DFT results

When CoCuAl (I4mm) is calculated with MACE-MPA-0 (machine-learned potential), the shear modulus (Hill average) is 64.18 GPa, the Young's modulus (Hill average) is 168.6 GPa, the elastic constant C11 is 188.3 GPa, the elastic constant C12 is 135.7 GPa, the elastic constant C13 is 131.5 GPa and the elastic constant C33 is 184.8 GPa.
When Ba<sub>2</sub>SrS<sub>3</sub> (P-3m1) is calculated with r²SCAN, the formation energy is -2.4 eV/atom.
We ran r²SCAN on HfFe<sub>3</sub>PtNi (Pmm2) (at p = 2.5 GPa) and found that its calculated band gap is 0.0 eV.
We ran HSE on YbPdAs (P-62m) (at 2 GPa) (remark: doubtful: the pseudopotential, basis or grid may have caused an error) and found that its density of states within about 0.2 eV of the Fermi level is 0.349 states/eV per atom.